Computed values

- KGaSnS4 (space group I-4): SevenNet-l3i5 (machine-learned potential) enthalpy of formation -0.7 eV atom⁻¹